Zn11Fe6Ti6O32 (R32) was studied in r²SCAN+U, where its enthalpy of formation equals -2.2 eV/atom.
Ta3Au2C2 (R-3m) was studied in DFT (r2SCAN), where its bulk modulus K equals 220 GPa.
CaMgCl4 (P2/m) (ion: Mg, by: vacancy, directions: 1) was studied in a search for hops corrected in HSE06 (with a learned potential, which alone relaxed some or all structures) (remark: here with no correction for the supercell's size), where its activation energy for magnesium migration by the vacancy mechanism along the most favourable path, calculated with HSE06 equals 0.80 eV.
Within DFT (r2SCAN), CsCuZnTe2 (I-4m2) is found to have a V/N of 30 Å^3/atom.
Within DFT (r2SCAN), Zr3Pb2C2 (P-3m1) is found to have a theoretical density of 8.91 g/cm3, an E_hull (compound itself excluded from the hull) of 70 meV/atom, a cohesive energy of the solid of 6.12 eV/atom and a N(E_F) of 0.34 per eV per atom.
BaCoGeO4 (P63) was studied in r²SCAN+U, where its V/N equals 16 Å^3/atom.
Sb2SeS2 (Pnma) was studied in r²SCAN+rVV10, where its theoretical density equals 4.56 g/cm3, its E_hull (compound itself excluded from the hull) equals 88 meV/atom and its cohesive energy of the solid equals 3.09 eV/atom.
MgHfAs2 (R-3m) was studied in the RPA on formation and cohesion (on r²SCAN's orbitals) (remark: from grey As), where its ACFDT-RPA formation energy equals -0.85 eV/atom.
Within HSEsol, ZnAu2O4 (C2/m) is found to have a total magnetic moment per atom of 0.0 μB/atom.
Ba3AgCdS3F3 (P-4m2) was studied in DFT (r2SCAN), where its calculated band gap E_g equals 2.1 eV.
Ca3Sc8In3S16 (C2/m) was studied in r²SCAN+rVV10, where its enthalpy of formation equals -2.0 eV/atom.
Within DFT (r2SCAN), Y3Ni2ZnN (Fd-3m) is found to have a V/N of 17 Å^3/atom.